CuKC₂ [P4₂/mmc, no. 131]; DFT (r2SCAN); average Bader volume per K atom 23.7 Å³; average Bader volume per Cu atom 26.8 Å³; average Bader volume per C atom 19.6 Å³
AgCuMg₆ [I4/mmm, no. 139]; DFT (r2SCAN); average Bader volume per Mg atom 14.4 Å³; average Bader volume per Cu atom 31.7 Å³; average Bader volume per Ag atom 37.9 Å³
RbSO4F [P-1]; DFT (r2SCAN); average Bader volume per Rb atom 25.8 Å³; average Bader volume per S atom 3.8 Å³; average Bader volume per O atom 16.2 Å³; average Bader volume per F atom 13.7 Å³
Sn₃Pd₂RuMg₃ [P-62m, no. 189]; DFT (r2SCAN); average Bader volume per Mg atom 6.2 Å³; average Bader volume per Ru atom 22.5 Å³; average Bader volume per Pd atom 27.0 Å³; average Bader volume per Sn atom 24.0 Å³
FeMgSc₃ [Pmma, no. 51]; DFT (r2SCAN); average Bader volume per Sc atom 16.2 Å³; average Bader volume per Mg atom 22.1 Å³; average Bader volume per Fe atom 32.0 Å³
CrGdB₄ [Pbam, no. 55]; DFT (r2SCAN); average Bader volume per Gd atom 14.2 Å³; average Bader volume per Cr atom 9.5 Å³; average Bader volume per B atom 9.1 Å³
C24H24N2O8 [P-1]; r2SCAN+rVV10; average Bader volume per C atom 9.0 Å³; average Bader volume per H atom 5.5 Å³; average Bader volume per O atom 16.5 Å³; average Bader volume per N atom 13.0 Å³
CuLa₂SiN [P2₁/m, no. 11]; DFT (r2SCAN); average Bader volume per La atom 22.3 Å³; average Bader volume per Cu atom 16.3 Å³; average Bader volume per Si atom 29.3 Å³; average Bader volume per N atom 15.4 Å³
AuAgYSi₂ [I-4m2, no. 119]; DFT (r2SCAN); average Bader volume per Y atom 15.9 Å³; average Bader volume per Ag atom 18.1 Å³; average Bader volume per Au atom 22.6 Å³; average Bader volume per Si atom 17.4 Å³
MnRhZn [Cm]; DFT (r2SCAN); average Bader volume per Mn atom 11.3 Å³; average Bader volume per Rh atom 17.6 Å³; average Bader volume per Zn atom 12.4 Å³
PdNi₂ [Pnma, no. 62]; DFT (r2SCAN); average Bader volume per Ni atom 10.8 Å³; average Bader volume per Pd atom 14.9 Å³
In₃AuSr₃ [C2/m, no. 12]; DFT (r2SCAN); average Bader volume per Sr atom 22.5 Å³; average Bader volume per Au atom 33.6 Å³; average Bader volume per In atom 40.6 Å³